Simulation summary

We ran PET-OMat-S (machine-learned potential) on TaCrC (P3m1) (+0.75% biaxial strain in the (11-20) plane) and found that its lowest zone-center optical phonon frequency (negative if imaginary) is 163.1 cm^-1.
We ran MACE-MPA-0 (machine-learned potential) on tetragonal Ga₃CuP₂S₂ (#115) and found that its lowest zone-center optical phonon frequency (negative if imaginary) is 64.79 cm^-1.
When tetragonal Zn₂Ca₃Ba (#99) is calculated with DFT (PBEsol), the lowest zone-center optical phonon frequency (negative if imaginary) is 42.52 cm^-1.
When tetragonal ScSbSe (#129) (uniaxial strain ∥ [001]: +4.5%, transverse dimensions constant) is calculated with MACE-MPA-0 (machine-learned potential), the lowest zone-center optical phonon frequency (negative if imaginary) is 51.86 cm^-1.
When In4Al3PAs6 (R3m) is calculated with r2SCAN meta-GGA, the lowest zone-center optical phonon frequency (negative if imaginary) is 30.25 cm^-1.
We ran DFT (PBEsol) on monoclinic Nb₂LuLaO₈ (#8) and found that its lowest zone-center optical phonon frequency (negative if imaginary) is 51.25 cm^-1, its mean electronic dielectric constant ε_∞ is 5.340 and its directionally averaged long-wavelength refractive index is 2.311.
We ran r2SCAN meta-GGA on Li5AgCu4 (Cmmm) (-0.75% uniaxial strain along [100]) and found that its lowest zone-center optical phonon frequency (negative if imaginary) is 56.00 cm^-1.
When tetragonal AlZnPdRh (#99) (at 6 gigapascals) is calculated with HISS, the lowest zone-center optical phonon frequency (negative if imaginary) is 135.4 cm^-1.